DFT results

[RPBE//rev-vdW-DF2] reaction Ru(dmpd)2* + O* → Ru(dmpd)* + CH3C(CH2)CHC(CH2)(CH3)O* on Ru(10-15), dmpd: 2,4-dimethylpentadienyl (remark: a much lower path may exist; only an estimate, as no saddle converged): reaction barrier referenced to the separately adsorbed reactants = 2.20 eV
[RPBE//rev-vdW-DF2] reaction of SiH4* with F* to form SiH3* and HF* on Si-terminated C49-TiSi2(021) (cell with a < c < b) (remark: a lower path, on which other bonds change too, may exist): reaction barrier referenced to the separately adsorbed reactants = 1.38 eV
[RPBE//rev-vdW-DF2] the reaction CH2C(O)CC(CH)O* + O* → CH2C(O)CC(C)O* + OH* on Mo(110): reaction barrier referenced to the separately adsorbed reactants = 1.37 eV
[optB88-vdW//rev-vdW-DF2] the reaction NH2* + O* → NH* + OH* on Si-terminated tetragonal MoSi2(112) (remark: the same calculation in rev-vdW-DF2 missed its lab check; a much lower path may exist): reaction barrier referenced to the separately adsorbed reactants = 1.16 eV
[rev-vdW-DF2] reaction Pt(CH3)2(cod)* + H* → Pt(CH3)(cod)* + CH4* on Si-terminated PtSi(011) (axes b < a < c), cod: 1,5-cyclooctadiene (remark: this method missed its lab check): reaction barrier referenced to the separately adsorbed reactants = 0.81 eV
[optB88-vdW//rev-vdW-DF2] reaction N(CH3)2* + NH3* → HN(CH3)2* + NH2* on N-terminated ε-TaN(10-11) (remark: the same calculation in rev-vdW-DF2 missed its lab check): reaction barrier referenced to the separately adsorbed reactants = 1.12 eV
[optB88-vdW//rev-vdW-DF2] the reaction IrCl(CO)3* + SiCl3* → Ir(CO)3* + SiCl4* on Si-terminated IrSi(011) (axes b < a < c) (remark: the same calculation in rev-vdW-DF2 missed its lab check; the surface itself rearranges; only an estimate, as no saddle converged): reaction barrier referenced to the separately adsorbed reactants = 1.73 eV
[RPBE//rev-vdW-DF2] CH2CCH2* + O* -> CH2CCH* + OH* on Ir (111): reaction barrier referenced to the separately adsorbed reactants = 1.43 eV
[RPBE//rev-vdW-DF2] reaction Mo((CH3)3CN)2(N(CH3)2)N* + H* → Mo((CH3)3CN)2N* + HN(CH3)2* on Mo/N-terminated β-Mo2N(001) (remark: the program warned about an electronic state): reaction barrier referenced to the separately adsorbed reactants = 1.40 eV
[optB88-vdW//rev-vdW-DF2] elementary step hfac* + NH3* → H(hfac)* + NH2* over Rh(111), Hhfac: hexafluoroacetylacetone (enol), hfac: hexafluoroacetylacetonate (remark: the same calculation in rev-vdW-DF2 missed its lab check; a lower minimum lies just before the saddle): reaction barrier referenced to the separately adsorbed reactants = 0.83 eV
[RPBE//rev-vdW-DF2] conversion of adsorbed AlH(CH3)2 and adsorbed CoCl2 into adsorbed AlH(CH3)2Cl and adsorbed CoCl on Al/Co-terminated CoAl(110) (remark: the program warned about an electronic state; close to its periodic image, so may depend on the cell's size; only an estimate, as no saddle converged; further bonds break past the saddle): reaction barrier referenced to the separately adsorbed reactants = 0.25 eV
[r2SCAN+rVV10//rev-vdW-DF2] surface reaction NH3(ads) + O(ads) → NH2(ads) + OH(ads) on the Si-terminated (011) surface of MnP-type RhSi (lattice parameters b < a < c) (remark: the same calculation in rev-vdW-DF2 missed its lab check; a lower minimum lies just before the saddle; the top lies below the separated reactants or products): reaction barrier referenced to the separately adsorbed reactants = -0.56 eV
[optB88-vdW//rev-vdW-DF2] CH3CH2OH* + Cl* -> CH3CH2O* + HCl* on Cu (111) (remark: the same calculation in rev-vdW-DF2 missed its lab check; a lower minimum lies just before the saddle): reaction barrier referenced to the separately adsorbed reactants = 1.05 eV
[RPBE//rev-vdW-DF2] CH3C(CH)N* + O* -> CH3C(C)N* + OH* on Co (0001): reaction barrier referenced to the separately adsorbed reactants = 1.26 eV
[rev-vdW-DF2] step TiCl* + H* → Ti* + HCl* on the N/Ti-terminated TiN(100) surface (remark: this method missed its lab check; the saddle is only one stage's, and another may be higher; freeing the products takes more than this barrier; DFT didn't follow the whole path; a reactant or product has no intact minimum): reaction barrier referenced to the separately adsorbed reactants = 2.15 eV
[RPBE//rev-vdW-DF2] Langmuir–Hinshelwood step SiN(CH3)2* + H* → HN(CH3)2* + Si* on Si-terminated NiSi2(111) (remark: the saddle is only one stage's, and another may be higher; DFT didn't follow the whole path): reaction barrier referenced to the separately adsorbed reactants = 0.74 eV
[r2SCAN+rVV10//rev-vdW-DF2] TiH(CH3)Cl2* + H* → Ti(CH3)Cl2* + H2* on Al-terminated Al3Ti(110) (remark: the same calculation in rev-vdW-DF2 missed its lab check; the saddle is only one stage's, and another may be higher; DFT didn't follow the whole path): reaction barrier referenced to the separately adsorbed reactants = 0.97 eV
[r2SCAN+rVV10//rev-vdW-DF2] conversion of adsorbed Al(CH3)2ClF and adsorbed IrF5 into adsorbed Ir(CH3)F5 and adsorbed Al(CH3)ClF on Al/Ir-terminated IrAl(110) (remark: the same calculation in rev-vdW-DF2 missed its lab check; only an estimate, as no saddle converged): reaction barrier referenced to the separately adsorbed reactants = 1.65 eV
[r2SCAN+rVV10//rev-vdW-DF2] reaction NiCp2* + O* → Ni(cyclo[CCHCHCHCH])(Cp)* + OH* on Ni(111) (remark: the same calculation in rev-vdW-DF2 missed its lab check): reaction barrier referenced to the separately adsorbed reactants = 1.09 eV
[optB88-vdW//rev-vdW-DF2] surface reaction W(CH3)6_ads + H_ads → W(CH3)5_ads + CH4_ads on Si-terminated tetragonal WSi2(112) (remark: the same calculation in rev-vdW-DF2 missed its lab check): reaction barrier referenced to the separately adsorbed reactants = 1.00 eV
[RPBE//rev-vdW-DF2] reaction Al(CH3CH(CH2)CH3)3* + Ni(tmeda)Cl2* → Al(CH3CH(CH2)CH3)3Cl* + Ni(tmeda)Cl* on Al/Ni-terminated NiAl(110), tmeda: tetramethylethylenediamine (remark: only an estimate, as no saddle converged): reaction barrier referenced to the separately adsorbed reactants = 1.06 eV
[RPBE//rev-vdW-DF2] the reaction Al(CH3)2Cl* + CuCl* → Al(CH3)2Cl2* + Cu* on Al-terminated θ-CuAl2(001) (remark: further bonds break past the saddle): reaction barrier referenced to the separately adsorbed reactants = 0.73 eV
[RPBE//rev-vdW-DF2] the reaction Ti(N(CH3)2)4* + H* → Ti(N(CH3)2)3* + HN(CH3)2* on Al-terminated γ-TiAl(110) (remark: a lower path, on which other bonds change too, may exist): reaction barrier referenced to the separately adsorbed reactants = 1.64 eV